YHCl2 [P63/mmc] | DD-RSH-CAM | calculated lowest direct bandgap 6.615 eV
Sr2IrPtSi2 [No. 115], strained +1.8% in shear between [100] and [001] | HSE | calculated energy gap 0.00 eV
Y9Al3SO2 [P-3m1], -0.75% uniaxial strain along [0001] | HISS | calculated energy gap 0.00 eV
Sn3SeTe2 [No. 164], ε = +1% along [0001], all other strain components zero | r²SCAN | wavenumber of the lowest-lying optical phonon at the Brillouin zone centre (negative if imaginary) -63.93 cm^-1
Ca6W2N6O [R-3], at 9 GPa | mTASK | calculated lowest direct bandgap 2.578 eV
ordered Ga0.5Al0.5P0.5As0.5 [No. 156], (0001) plane strained biaxially by +3%, remaining dimensions unchanged | PET-MAD-S 1.6 (machine-learned potential) | elastic strain energy 21.23 meV/atom | mean biaxial stress (tension positive) 4.923 GPa
C6H23N3NiO7Te [No. 2] | PBEsol+SOC | maximum site-projected spin moment 1.508 μB | maximum absolute m_orb over all atomic sites 0.133 μB
H4MnAs3NS6 [No. 146], (0001) plane strained biaxially by +2.25%, remaining dimensions unchanged | GGA-PBEsol | net magnetization 0.33 Bohr magnetons per atom
ordered Zr0.5Ti0.5PtSi [No. 115] | vdW-DF-cx | reciprocal of the direction-averaged inverse hole effective mass 0.636 m₀
HfCo6Ge6 [No. 191], (10-10) plane strained biaxially by +1.6%, remaining dimensions unchanged | GGA-PBEsol | near-Fermi-level density of states (DOS, window half-width ≈ 0.4 eV) 0.748 states/eV per atom | elastic strain energy 9.703 meV/atom | mean biaxial stress (tension positive) 7.307 GPa
Cd3Zn5S6Te2 [P3m1] | r2SCAN+D3(BJ)-ATM | electron effective mass 0.16 m₀
ZnSc4As4S [No. 160], uniaxially strained by -1.5% along [11-20] | MACE-MPA-0+D3(BJ) (machine-learned potential) | elastic strain energy 0.070 meV/atom | axial stress under uniaxial loading (tensile positive) -0.264 GPa
NICl6 [No. 113] | rev-vdW-DF2 | ΔE_f -0.01 eV/atom
CH3Br [No. 14] | rVV10 (remark: doubtful) | reciprocal of the direction-averaged inverse hole effective mass 2.972 m₀
HfAuAg [No. 107] | LDA | C44 77.51 GPa
SnPt2Se6 [No. 12] | rev-vdW-DF2 | V/N 23.5 Å³ per atom